First-principles data

C2 N1 Re1 Ta1 W1 (space group Pmm2), NM calculation
functional: DFT (r2SCAN)
theoretical band gap: 0.00 eV